compound & symmetry & case & functional & remark & substitution energy [eV] \\
\hline
Ca$_{4}$PdAg & P4/mcc, no. 124 & Pt$_{Pd}$, 1 in every 4 substituted & DFT-PBEsol & - & -0.59 \\
ZrSiO4 & I41/amd & C substituting for Si, 1 in 6 & DFT-r2SCAN & - & 6.28 \\
copper indium ditelluride (CuInTe$_{2}$) & I$\bar{4}$2d, no. 122 & Cd$_{Cu}$, 1 in every 8 substituted & PBEsol+D3 & doubtful: it includes the strain energy of another functional's geometry & 0.34 \\
InGa$_{5}$PAs$_{5}$ & Pm, no. 6 & Cd$_{Ga}$ (site 4 of 5), 1 in every 10 substituted & DFT-PBEsol & - & 1.09 \\
Cu3Au-type PtNi$_{3}$ & - & Mn$_{Ni}$, 1 in every 24 substituted & r2SCAN+rVV10 & - & -0.94 \\
indium(III) phosphate (InPO$_{4}$) & I4$_{1}$/amd, no. 141 & Sn$_{In}$, 1 in every 6 substituted & PET-OMat-S+D3(BJ) (machine-learned potential) & - & 1.16 \\
Hf$_{6}$RuGa$_{2}$ & P$\bar{6}$2m, no. 189 & Cd$_{Ga}$, 1 in every 6 substituted & PET-OMAD-S (machine-learned potential) & - & 1.33 \\
Ga5As4Sb & Cm & Pb substituting for Ga (site 2 of 5), 1 in 15 & PET-MAD-S 1.6+D3(BJ) (machine-learned potential) & - & 1.57 \\
NaBaTa2O6 & C2/m & S substituting for O (site 2 of 2), 1 in 18 & DFT-r2SCAN & - & 3.89 \\
In4TeSe2S & Pm & Sn substituting for In (site 4 of 8), 1 in 16 & optPBE-vdW & - & 0.97 \\
TiRhPdGa & I$\bar{4}$m2, no. 119 & Pb$_{Ga}$, 1 in every 8 substituted & DFT-r2SCAN & - & 1.86 \\
trirutile nickel tantalate & - & Mn$_{Ta}$, 1 in every 8 substituted & r2SCAN-L & doubtful: it includes the strain energy of another functional's geometry & 5.29 \\